Simulation summary

[r2SCAN+rVV10] orthorhombic Cs₂RhSe₂ (Immm): formation energy = -0.9 eV/atom
[DFT (r2SCAN)] cubic Sm₃Rh₄Ge₁₃ (Pm-3n): 5d orbital population per Sm atom (occupied states) = 2.3, centre of gravity of the occupied Sm 5d states with respect to the Fermi energy = -3.46 eV, 4d orbital population per Rh atom (occupied states) = 8.3, centre of gravity of the occupied Rh 4d states with respect to the Fermi energy = -3.43 eV, 4s orbital population per Ge atom (occupied states) = 1.5, centre of gravity of the occupied Ge 4s states with respect to the Fermi energy = -8.51 eV
[r2SCAN+rVV10] trigonal CeMgI₆ (P-31m): electron DOS effective mass = 32 m0, effective density of states in the conduction band at 300 K = 4.5e+21 cm^-3, E_CB2 − E_CB1 = 0.11 eV, effective mass of holes = 1.3 m0, m_dh* = 1.9 m0, effective density of states at the valence band edge at 300 K = 6.7e+19 cm^-3
[DFT (r2SCAN)] monoclinic Hf₆Co₂N (P2₁/c): resistivity × MFP, worst axis = 44.1 ×10⁻¹⁶ Ω m²
[r2SCAN+rVV10] triclinic C₅H₈N₂O₅ (P-1): effective mass of holes in a direction inclined at 5° to [1−10] = 2.5 m0, effective mass of holes in a direction inclined at 15° to [110] = 24 m0
[DFT (r2SCAN)] rhombohedral Y₄Cu₂AgAl (R-3m): Cu-site V_zz = 0.14 ×10²¹ V/m², quadrupole asymmetry parameter for copper = 0.00, absolute value of eQV_zz/h at the copper nucleus = 0.770 MHz, frequency of the uppermost Cu NQR line = 0.385 MHz, Ag-site V_zz = 0.03 ×10²¹ V/m², Al-site V_zz = -0.54 ×10²¹ V/m²
[DFT (r2SCAN)] monoclinic ordered Sr₀.₂Ca₀.₈O (C2/m): formation energy = -3.1 eV/atom
[DFT (r2SCAN)] tetragonal BaAu₂F₈ (I-4): Pugh ratio (K/G) = 2.90, longitudinal elastic wave velocity (v_l) = 2.33 km s⁻¹, shear-wave speed c_s = 1.13 km s⁻¹, average sound speed v_avg = 1.27 km s⁻¹, Debye characteristic temperature = 149 K, glass limit of κ_lat = 0.40 W m⁻¹ K⁻¹
[r2SCAN+U] Rb3CuPd2F9 (C2/m): Cu-site V_zz = -24.2 ×10²¹ V/m², quadrupole asymmetry parameter for copper = 0.01, absolute value of eQV_zz/h at the copper nucleus = 129 MHz, frequency of the uppermost Cu NQR line = 64.4 MHz
[DFT (r2SCAN)] tetragonal LaPd₂Sb₂ (P4/nmm): real part of the dielectric constant at a wavelength of 633 nm = 1.6, imaginary part of the dielectric function at 633 nm = 16
[r2SCAN+rVV10] orthorhombic Sn₄Sb₃Se (Cmmm): reflection dip wavelength λ_dip = 620 nm, reflectivity at the bottom of the spectral dip = 73 %
[DFT (r2SCAN)] rhombohedral Ce₃NpO₈ (R-3m): effective density of states at the valence band edge at 300 K = 7.1e+20 cm^-3, energy separation to the next valence band of the same spin = 0.05 eV, separation of the valence-band edges of the two spin channels = 1.94 eV
[hybrid DFT (HSE06)] monoclinic KZnInP₂ (C2/m): calculated electronic band gap = 1.6 eV
[r2SCAN+U] cubic Y₃Ga₃Cr₂O₁₂ (Ia-3d): effective mass of electrons = 0.51 m0
[DFT (r2SCAN)] Sr2Ag4AlSn3 (P-4m2): electronic density of states at the Fermi level N(E_F) = 0.41 per eV per atom
[DFT (r2SCAN)] tetragonal V₅ZnAl₄ (P4/mmm): 3d-projected local density of states at the Fermi level per eV per vanadium atom = 0.94, 3d-projected local density of states at the Fermi level per eV per zinc atom = 0.010, 3p-projected local density of states at the Fermi level per eV per aluminum atom = 0.25